Computed values

anti-Ruddlesden-Popper Sr4Sb2O [No. 139] by r2SCAN → m_e* 0.24 m_0
BaBiS2F [No. 129] by r2SCAN → m_e* 0.20 m_0